## the gas-phase dissociative electron attachment e⁻ + Ir(Me-amd)2 → Ir(Me-amd) + Me-amd⁻, Me-amd: N,N'-dimethylacetamidinato
r²SCAN-D4//ωB97X-D3(BJ) results
remark: not checked against measurements
thermodynamic threshold (T = 0 K): 3.46 eV

## gas-phase dissociative electron attachment e⁻ + SiH3(OEt) → SiH2(OEt)⁻ + H
ωB97M-V//ωB97X-D3(BJ) results
remark: not checked against measurements
thermodynamic threshold (T = 0 K): 2.55 eV

## gas-phase dissociative ionization e⁻ + RuCp(SiH3)(CO)2 → Ru(SiH3)(CO)2⁺ (rearranged) + Cp + 2 e⁻
r²SCAN-D4//ωB97X-D3(BJ) results
remark: not checked against measurements
thermodynamic threshold (T = 0 K): 11.64 eV

## gas-phase dissociative ionization e⁻ + Al(MeCp)Me → AlMe + MeCp⁺ + 2 e⁻
CCSD(T)//ωB97X-D3(BJ) results
remark: not checked against measurements; a ground state's spin is unsure
thermodynamic threshold (T = 0 K): 9.99 eV

## gas-phase electron–OsOCl2 collision process yielding the OsOCl⁺ fragment ion, a neutral Cl atom and 2 free electrons
CCSD(T)//ωB97X-D3(BJ) results
remark: not checked against measurements; some of this molecule's thresholds have a large triples correction; includes a large, rough spin-orbit shift; a ground state's spin is unsure
thermodynamic threshold (T = 0 K): 13.05 eV

## the gas-phase dissociative ionization e⁻ + WCl4(NH2) → WCl4 + NH2⁺ + 2 e⁻
r²SCAN-D4//ωB97X-D3(BJ) results
remark: not checked against measurements
thermodynamic threshold (T = 0 K): 14.19 eV

## gas-phase electron–ZnF2 collision process yielding the ZnF⁺ fragment ion, a neutral F atom and 2 free electrons
PBE0-D3(BJ)//ωB97X-D3(BJ) results
remark: not checked against measurements
thermodynamic threshold (T = 0 K): 14.46 eV

## gas-phase dissociative ionization e⁻ + Hf(NMe2)3(OEt) → Hf(NMe2)3 + OEt⁺ (rearranged) + 2 e⁻
r²SCAN-D4//ωB97X-D3(BJ) results
remark: not checked against measurements
thermodynamic threshold (T = 0 K): 11.46 eV

## the gas-phase dissociative electron attachment e⁻ + Al(nBu)Cl2 → AlCl2 + nBu⁻
r²SCAN-D4//ωB97X-D3(BJ) results
remark: not checked against measurements
thermodynamic threshold (T = 0 K): 3.31 eV

## gas-phase dissociative ionization e⁻ + RuCp(CO) → Ru(CO) + Cp⁺ + 2 e⁻
CCSD(T)//ωB97X-D3(BJ) results
remark: not checked against measurements; some of this molecule's thresholds have a large triples correction
thermodynamic threshold (T = 0 K): 12.22 eV

## gas-phase DEA pathway of RhCl2(NH2) with RhCl2⁻ as the ionic fragment and NH2 as the neutral fragment
B2GP-PLYP-D3(BJ)//ωB97X-D3(BJ) results
remark: not checked against measurements; a ground state's spin is unsure
thermodynamic threshold (T = 0 K): -0.99 eV

## the gas-phase dissociative ionization e⁻ + H2O2 → OH⁺ + OH + 2 e⁻, parent molecule: hydrogen peroxide
ωB97M-V//ωB97X-D3(BJ) results
thermodynamic threshold (T = 0 K): 15.04 eV

## ReI2⁻ formation by electron attachment to gas-phase ReI3 with loss of a neutral iodine atom
PBE0-D3(BJ)//ωB97X-D3(BJ) results
remark: not checked against measurements
thermodynamic threshold (T = 0 K): 0.05 eV

## process PbOCl(g) + e⁻ → PbO(g) + Cl⁺(g) + 2e⁻
r²SCAN-D4//ωB97X-D3(BJ) results
remark: not checked against measurements
thermodynamic threshold (T = 0 K): 15.13 eV

## gas-phase DEA pathway of SnCl3(NH2) with SnCl3⁻ as the ionic fragment and NH2 as the neutral fragment
ωB97M-V//ωB97X-D3(BJ) results
remark: not checked against measurements
thermodynamic threshold (T = 0 K): -1.06 eV

## the gas-phase dissociative electron attachment e⁻ + SiH2MeCl → SiH2Cl⁻ + CH3
ωB97M-V//ωB97X-D3(BJ) results
remark: not checked against measurements
thermodynamic threshold (T = 0 K): 2.01 eV

## gas-phase dissociative electron attachment e⁻ + InH2(NMe2) → InH(NMe2)⁻ + H
CCSD(T)//ωB97X-D3(BJ) results
remark: not checked against measurements
thermodynamic threshold (T = 0 K): 1.38 eV

## process H2NO(g) + e⁻ → NH2(g) + O⁺(g) + 2e⁻
ωB97M-V//ωB97X-D3(BJ) results
remark: not checked against measurements; unsure, as CCSD(T) disagrees
thermodynamic threshold (T = 0 K): 17.70 eV

## CFClBr⁻ formation by electron attachment to gas-phase CF2ClBr with loss of a neutral fluorine atom
CCSD(T)//ωB97X-D3(BJ) results
remark: not checked against measurements
thermodynamic threshold (T = 0 K): 2.62 eV

## gas-phase dissociative attachment (e + Si2H3 → SiH⁻ + SiH2), parent molecule: disilenyl radical
ωB97M-V//ωB97X-D3(BJ) results
remark: not checked against measurements
thermodynamic threshold (T = 0 K): 1.21 eV

## gas-phase ion-pair formation e⁻ + Hf(vinyl)Cl3 → Hf(vinyl)Cl2⁺ + Cl⁻ + e⁻
r²SCAN-D4//ωB97X-D3(BJ) results
remark: not checked against measurements
thermodynamic threshold (T = 0 K): 8.61 eV

## the gas-phase dissociative ionization e⁻ + ZnCl(iPr-amd) → ZnCl⁺ + iPr-amd + 2 e⁻, iPr-amd: N,N'-diisopropylacetamidinato
PBE0-D3(BJ)//ωB97X-D3(BJ) results
remark: not checked against measurements
thermodynamic threshold (T = 0 K): 12.65 eV

## gas-phase dissociative electron attachment e⁻ + SiCl4(PMe3) → SiCl3(PMe3)⁻ (as loosely held pieces) + Cl
PBE0-D3(BJ)//ωB97X-D3(BJ) results
remark: not checked against measurements
thermodynamic threshold (T = 0 K): 1.77 eV

## the gas-phase dissociative electron attachment e⁻ + IrCp(C2Me2) → IrCp⁻ + MeC≡CMe, C2Me2: 2-butyne
ωB97M-V//ωB97X-D3(BJ) results
remark: not checked against measurements
thermodynamic threshold (T = 0 K): 3.14 eV